DFT results

alpha-Al<sub>2</sub>O<sub>3</sub> (space group R-3c, no. 167), In<sub>Al</sub> center, charge +1, spin 1/2, about C1 symmetry, nucleus: Al with 6 O at 1.82 to 2.00 Å, 1.86 Å from the atom with the most spin | HSE06 | e²qQ/h of ²⁷Al: -2.99 MHz | η<sub>EFG</sub>: 0.71 | local spin population from Voronoi analysis: -0.009 electrons | N<sub>s</sub>↑ − N<sub>s</sub>↓ in the atom's PAW sphere: -0.003 electrons | site-projected net spin of p character (PAW sphere): -0.005 electrons | integrated d spin density inside the atomic PAW sphere: -0.002 electrons